[LAK on r2SCAN geometries] a-InGaZnO₄ (cooling rate 3 K/ps), O atom (bonded to 2 In and 1 Ga at 1.85 to 2.19 Å), defect-free, melt-quenched sample 1 (remark: such values missed their lab check; a learned potential made the glass): quadrupole coupling C_Q of ¹⁷O = 3.57 MHz
[CCSD(T)//ωB97X-D3(BJ)] gas-phase dissociative electron attachment e⁻ + SiH2(OMe2) → SiH(OMe2)⁻ (as loosely held pieces) + H (remark: not checked against measurements): thermochemical threshold energy at 0 K = 2.63 eV
[HSE06 on r2SCAN geometries] amorphous phase of In-Ga-Zn-O with 1:3:6 cation stoichiometry, Zn atom (bonded to 4 O; 3.72 Å from the defect) at interstitial H (charge -1; as a hydroxyl; nearest metals Zn at 2.4 Å, Zn at 2.5 Å, Zn at 2.6 Å, Ga at 2.6 Å and Zn at 3.0 Å) (remark: such values missed their lab check; a learned potential made the glass; metals trap two of the electrons, and in HSE06 such forms are almost never as stable as charge +1; includes a lasting rearrangement of the glass): quadrupole coupling C_Q of ⁶⁷Zn = 23.3 MHz
[HSE06 on r2SCAN+rVV10 geometries] Nd-doped wurtzite GaN with Nd on 4.17% of cation sites, stress-free, one Ga₄₆Nd₂N₄₈ SQS, homogeneous ferroelectric reversal along the path through the layered-hexagonal nonpolar reference (remark: 4f levels left out): calculated band gap (at the transition state) = 2.57 eV
[transition-state theory on HSE06-D3(BJ)//r2SCAN+rVV10] methylated amorphous SiO₂ with 2.8 Si-CH₃/nm² and 1.4 OH/nm² (model of SiOCH), reaction O-H* + AlMe2(OiPr) → O-AlMe2* + iPrOH (AlMe2(OiPr) = isopropoxodimethylaluminium), 10 Pa gas pressure, 1.45 nm² cell (remark: r2SCAN+rVV10 missed its lab check on sticking probabilities; an upper limit; no saddle was found; one patch of a glass that a learned potential made; the slab may have a lower form): log10 of the reaction probability per collision (250 °C) = 0.0
[DD-r2SCAN] wurtzite GaN (P63mc), Zn on Ga's site, in its lowest form at each charge (remark: not checked against measurements): transition level above valence band (0/-1) = 0.61 eV, pressure coefficient of the transition level's height above the valence band (0/-1) = -2 meV/GPa, pressure coefficient of the transition level's depth below the conduction band (0/-1) = 40 meV/GPa; vs experimental value: GaN (P63mc): defect level above the valence band 1.2 eV (for Zn, acceptor, one of four Zn-related levels)
[PBE0-D3(BJ) on r2SCAN+rVV10 geometries] fluorosilicate glass (SiOF) with 7% F (modelled as Si36F8O68), reaction Si-O + HF → Si-F + H-O of one molecule with one Si-O bond, at one 1.63 Å bond picked for a low product, with the attacked Si bonded to 4 O, and the leaving O to 2 Si at an angle of 123° to the bond (remark: barely checked against measurements; the glass is a bond-switching model; probably about 0.2 eV too low, to judge by coupled cluster on molecules): transition-state energy (relative to the free gas and the empty glass) = 0.84 eV, activation barrier (from the molecule's lowest state beside the bond) = 1.15 eV
[r2SCAN+rVV10] MgCp2 adsorbed on bare Ru(0001), coverage 0.99 per nm², intact (remark: partly dissociated, with a bond stretched by over 18%): net Bader charge on the adsorbate = 0.26 e, work function change on adsorption = -1.65 eV
[DFT-r2SCAN] Al (No. 225), substitutional Cu (Cu_Al): relaxation volume (216-site supercell) = -5.6 Å³, distance from the defect atom to the nearest Al atom = 2.79 Å
[r2SCAN with HSE06 band edges] β-Si₃N₄, Sr atom occupying a Si lattice site (Sr_Si), at the chemical-potential limit giving the lowest formation energy, Δμ(Sr) = -2.23 eV, Δμ(Si) = -1.6 eV (elemental references) (remark: not converged with the cell's size; not checked against measurements): formation energy with Fermi level at valence band top (charge -2) = 10.98 eV, formation energy with Fermi level in mid gap = 5.21 eV
[r2SCAN+rVV10] HfO₂(1̄11) (monoclinic, hydroxylated, terminal OH 2.3/nm², bridging OH 2.3/nm²), band of the bend of CH bonded to two C (the 7th highest in wavenumber of 9 such; one mode per cell) at the reacting site after the step OH* + aniline → NHPh* + H2O, 1.3 nm² surface cell (remark: such values missed their lab check in r2SCAN+rVV10; the product may have lower forms): harmonic wavenumber = 920 cm-1
[r2SCAN+rVV10//rev-vdW-DF2] decomposition of surface-bound WF₃ to surface-bound WF₂ and fluorine adatom on W(110) (remark: the same calculation in rev-vdW-DF2 missed its lab check): activation barrier from the adsorbed reactant = 0.72 eV
[ωB97M-V/SMD//B3LYP-D4 with no outer waters] ligand substitution [Au(H₂O)₂]⁺ + C₂H₂N₃⁻ → [Au(C₂H₃N₃)(OH)] + H₂O in aqueous solution, ligand, in any protonation state: 1,2,4-triazole (remark: this method missed its lab check; the method's mean absolute error on like measurements is 8.1 log units): log10 of the binding constant at 25 °C = 19.9, standard Gibbs energy of reaction at 25 °C = -113.4 kJ/mol
[HSE06+D3(BJ)//r2SCAN+rVV10] cluster of 6 Cu atoms on the 2×1-reconstructed Ge(100) surface with one H adsorbed on each dimer atom, lowest-energy structure found, unreacted with the surface (remark: the same calculation in r2SCAN+rVV10 missed its lab check; an atom lies within the surface; includes the cost of raising sunken adatoms to the surface; a larger cell may hold a lower, longer shape; rests on an intact structure that is metastable against reacting with the surface; the program warned about an electronic state): binding energy per atom against isolated adatoms (positive if bound) = 0.87 eV
[optB88-vdW//rev-vdW-DF2] adsorbed SiH₃N(C(CH₃)(NCH(CH₃)₂))(CH(CH₃)₂) on CoSi(100) (Co/Si termination) (remark: the same calculation in rev-vdW-DF2 missed its lab check; some starts fell apart, so it may be short-lived): adsorption energy (negative if bound) = -2.51 eV, formation energy (against CH4(g), NH3(g), SiH4(g) and H2(g)) = 3.86 eV
[transition-state theory on r2SCAN+rVV10] hydroxylated α-Al2O3(0001), with 15.3 bridging OH per nm², reaction O-H* + SiH3(NiPr2) → O-SiH3* + HNiPr2 (first ligand exchange), 1.37 nm² cell (remark: this method missed its lab check on barriers): log10 of the rate constant of crossing the barrier in s⁻¹ (from the adsorbed state, 100 °C) = 0.3, log10 of the rate constant of crossing the barrier in s⁻¹ (from the adsorbed state, 200 °C) = 2.8, log10 of the rate constant of crossing the barrier in s⁻¹ (from the adsorbed state, 300 °C) = 4.4, log10 of the rate constant of crossing the barrier in s⁻¹ (from the adsorbed state, 400 °C) = 5.5
[scalar-relativistic MP2] single gas-phase pair of neutral Mg and Bi atoms, lowest-energy state found, zero impact parameter, as a function of c.m. collision energy (remark: not checked against measurements; lacks spin-orbit coupling, which matters here): distance of closest approach (at 1 eV) = 2.253 Å, distance of closest approach (at 3 eV) = 2.000 Å, distance of closest approach (at 10 eV) = 1.683 Å, distance of closest approach (at 30 eV) = 1.373 Å, distance of closest approach (at 100 eV) = 1.064 Å
[rev-vdW-DF2] CoCp(CO)2 adsorbed on TiN(111), with a full layer of O in the places of the next N, and H on one O in three, molecular adsorbate, areal density 1.08 nm⁻² (remark: not checked against measurements; an idealized termination): adsorption energy (negative if bound) = -0.84 eV
[rev-vdW-DF2] Mg in place of one Al atom 4.0 Å below the Al-terminated Al3Ta(110) surface: height of Mg above the clean surface's top atoms = -3.95 Å, displacement of Mg from the lattice site = 0.02 Å, distance from Mg to the nearest Ta = 2.78 Å, distance from Mg to the nearest Al = 2.85 Å, Bader charge of Mg = 1.42 e, largest displacement of a host atom = 0.11 Å
[r2SCAN+rVV10] polar o-phase (Pca21) Hf₀.₅Zr₀.₅O₂ (111) film with 5 layers of metal ions and vacuum on both sides, 4 H₂O adsorbed for every 45 Å² of each face, alternately stacked Hf and Zr planes, polar direction parallel to c (remark: the same calculation in HSE06 missed its lab check; some molecules are loosely bound and turn easily; sensitive to the arrangement of H; the k-mesh can miss a band edge): ionisation energy (from the bulk band edge, polarization's positive face) = 5.15 eV, ionisation energy (from the bulk band edge, polarization's negative face) = 6.60 eV
[transition-state theory on rev-vdW-DF2//r2SCAN+rVV10] OH- and H-passivated Si(100)-(2×1) with one of each on every dimer and the OH groups lined up on a single side of the row, reaction O-H* + MoO2Cl2 → O-MoOCl2(OH)*, 10 Pa gas pressure, 1.18 nm² cell (remark: this method missed its lab check on sticking probabilities; a higher saddle may lie on the way; an unconfirmed saddle; from a constrained structure, not a true saddle; with estimated vibrations): log10 of the rate constant of the reaction from the adsorbed state in s⁻¹ (250 °C) = 3.4
[DFT-HSE06] cubic InAs (No. 216), Li atom occupying an In lattice site (Li_In) (remark: a further charge may be stable; this method missed its lab check): highest stable charge = 0.00 e, lowest stable charge = -2 e
[r2SCAN+rVV10] bilayer of H-WSTe (Te-W-S from the bottom) on WSe2 with its upper layer shifted 5/12 of the cell's long diagonal from AbA AbA stacking, sites lettered from the bottom, anions in capitals, strained to a common lattice, AbA BcB is at 1/3 (remark: not checked against measurements): energy relative to AbA BcB stacking = 6.27 meV per unit cell, interlayer spacing between the facing atomic planes = 3.569 Å, electrostatic potential step (vacuum above minus below) = -1403.5 mV
[HISS] an N dangling bond (backed by two Si) near the interface of Si3N4 on Si(001), 4.3 Å into the amorphous Si3N4 from interface 2, total charge 0, reaction: N• + H2 → N-H + H (remark: one path at one site in one model; not checked against measurements): reverse barrier = 0.79 eV